* Ag6SrSi2 (space group P4/mmm, No. 123), lattice parameters set to CaAg6Si2 values: PBEsol density of states N(E) averaged over approximately E_F ± 0.2 eV 0.290 states/eV per atom, single-crystal elastic constant C11 162.9 GPa, single-crystal elastic constant C13 97.60 GPa, single-crystal elastic constant C44 61.50 GPa